Formula  Space group  Functional  Remark  Result
Sc3HfZr2  Pmmn  DFT-r2SCAN  -  second-order elastic constant C11 93.8 GPa; second-order elastic constant C12 62.1 GPa; second-order elastic constant C13 59.0 GPa; second-order elastic constant C22 130 GPa; second-order elastic constant C23 22.9 GPa; second-order elastic constant C33 116 GPa
WH  P63/mmc, #194  DFT-r2SCAN  -  second-order elastic constant C11 507 GPa; second-order elastic constant C12 231 GPa; second-order elastic constant C13 198 GPa; second-order elastic constant C33 575 GPa; second-order elastic constant C44 208 GPa
YIrF6  R-3  DFT-r2SCAN  -  second-order elastic constant C15 -0.9 GPa
Pt4Cu5Ge  P-1, #2  DFT-r2SCAN  -  second-order elastic constant C11 297 GPa; second-order elastic constant C12 147 GPa; second-order elastic constant C13 157 GPa; second-order elastic constant C22 283 GPa; second-order elastic constant C23 161 GPa; second-order elastic constant C33 308 GPa
LaRhCuZn  R3m  DFT-r2SCAN  -  second-order elastic constant C11 127 GPa; second-order elastic constant C12 64.6 GPa; second-order elastic constant C13 60.7 GPa; second-order elastic constant C33 119 GPa; second-order elastic constant C44 21.1 GPa; second-order elastic constant C14 -1.7 GPa
AgAlSbS4  Imma  DFT-r2SCAN  -  second-order elastic constant C44 12.3 GPa; second-order elastic constant C55 37.6 GPa; second-order elastic constant C66 15.0 GPa
C10H14Cl2CoN2O2  P-1  r2SCAN+rVV10  -  second-order elastic constant C11 42.6 GPa; second-order elastic constant C12 14.8 GPa; second-order elastic constant C13 7.9 GPa; second-order elastic constant C22 39.4 GPa; second-order elastic constant C23 8.2 GPa; second-order elastic constant C33 42.8 GPa
Ba4Mg3In2  C2/m  DFT-r2SCAN  -  second-order elastic constant C44 15.6 GPa; second-order elastic constant C55 9.5 GPa; second-order elastic constant C66 14.5 GPa; second-order elastic constant C15 1.7 GPa; second-order elastic constant C25 -1.5 GPa; second-order elastic constant C35 0.9 GPa
Mn2ZrTaO8  Cmmm  r2SCAN+U  -  second-order elastic constant C44 114 GPa; second-order elastic constant C55 62.0 GPa; second-order elastic constant C66 43.0 GPa
Ca2AgAu4Zn3  P-4m2, #115  DFT-r2SCAN  elastically unstable  second-order elastic constant C11 71.8 GPa; second-order elastic constant C12 79.7 GPa; second-order elastic constant C13 78.1 GPa; second-order elastic constant C33 126 GPa; second-order elastic constant C44 15.0 GPa; second-order elastic constant C66 19.4 GPa
Y6RuIr5  Immm  DFT-r2SCAN  -  second-order elastic constant C11 206 GPa; second-order elastic constant C12 115 GPa; second-order elastic constant C13 89.5 GPa; second-order elastic constant C22 181 GPa; second-order elastic constant C23 115 GPa; second-order elastic constant C33 206 GPa
ZrPdZn  Cmcm  DFT-r2SCAN  -  second-order elastic constant C44 34.1 GPa; second-order elastic constant C55 71.2 GPa; second-order elastic constant C66 62.4 GPa
K3MnO3  P21/c, #14  r2SCAN+U  -  second-order elastic constant C44 19.7 GPa; second-order elastic constant C55 26.8 GPa; second-order elastic constant C66 17.7 GPa; second-order elastic constant C15 4.4 GPa; second-order elastic constant C25 -9.6 GPa; second-order elastic constant C35 10.0 GPa
ScRhGe  P-62m  DFT-r2SCAN  -  second-order elastic constant C11 262 GPa; second-order elastic constant C12 101 GPa; second-order elastic constant C13 109 GPa; second-order elastic constant C33 225 GPa; second-order elastic constant C44 84.8 GPa
RbTl2Rh3F12  R-3m, #166  DFT-r2SCAN  -  second-order elastic constant C11 84.5 GPa; second-order elastic constant C12 31.3 GPa; second-order elastic constant C13 15.3 GPa; second-order elastic constant C33 38.4 GPa; second-order elastic constant C44 7.3 GPa; second-order elastic constant C14 1.2 GPa
C14H18BrClN2  P-1, #2  r2SCAN+rVV10  -  second-order elastic constant C24 -0.9 GPa; second-order elastic constant C25 -1.2 GPa; second-order elastic constant C26 2.0 GPa; second-order elastic constant C34 -0.2 GPa; second-order elastic constant C35 1.6 GPa; second-order elastic constant C36 2.0 GPa